Computed values

* MgCd2Hg3S6 in Cm, neutral Hg vacancy (site 1 of 2), 36-atom cell: PBEsol+D3 (remark: doubtful) net spin magnetic moment per cell 0.485 μB, maximum local spin moment 0.089 μB
* cubic yttrium(III) oxide in Ia-3, cubic, Ti dopant on an Y site (TiY) (site 2 of 2), 1 in 16: DFT-LDA net spin magnetic moment per cell 1 μB, maximum local spin moment 0.802 μB
* Zn2GaAl3O8 in R-3m, rhombohedral, neutral vacancy on the Zn sublattice (VZn), 28-atom cell: r²SCAN+D3(BJ) net spin magnetic moment per cell 2 μB, maximum local spin moment 0.322 μB
* In7P2As5 in R3m, rhombohedral, neutral vacancy on the As sublattice (VAs) (site 2 of 5), 42-atom cell: DFT-LDA (remark: doubtful) net spin magnetic moment per cell 0.454 μB, maximum local spin moment 0.091 μB
* MgScAlO4 in R3m, rhombohedral, Pb dopant on an Al site (PbAl), 1 in 4: RPBE (remark: doubtful) net spin magnetic moment per cell 0.124 μB, maximum local spin moment 0.027 μB
* cubic cadmium difluoride, neutral vacancy on the Cd sublattice (VCd), 24-atom cell: DFT (PBE) net spin magnetic moment per cell 2 μB, maximum local spin moment 0.139 μB
* NaMnAs in P4/nmm, tetragonal, neutral vacancy on the Na sublattice (VNa), 24-atom cell: DFT (PBEsol) (remark: doubtful) net spin magnetic moment per cell 0.000 μB, maximum local spin moment 3.183 μB
* In2AlN3 in P3m1, trigonal, Pb dopant on an Al site (PbAl) (site 2 of 2), 1 in 6: PBE+D3(BJ) (remark: doubtful: the moment doesn't fit the electron count, so bands are partly filled on this k-mesh) net spin magnetic moment per cell 0.875 μB, maximum local spin moment 0.148 μB